Computed values

Calculations on a nitrogen atom occupying a carbon lattice site (site 1 of 3) in monoclinic Zr6C5 (space group No. 12) (substituted fraction x = 1/15) with r2SCAN+SOC yield a density of states within about 0.4 eV of the Fermi level of 0.265 states/eV per atom.
With vdW-DF2, we obtain for monoclinic AuCu3V2 (space group No. 6) a density of states within about 0.4 eV of the Fermi level of 0.867 states/eV per atom.